First-principles data

LiBe6 in R-3, spin-orbit: if heavy
functional: r2SCAN with the coupling to phonons
γ (r2SCAN, with SOC correction if any): 3.54 mJ/(mol K²)